DFT results

* calcium mercury cadmium selenide CaHgCd2Se4 (space group I-42m, No. 121), (103) surface plane: r2SCAN+rVV10 surface energy 0.49 J/m²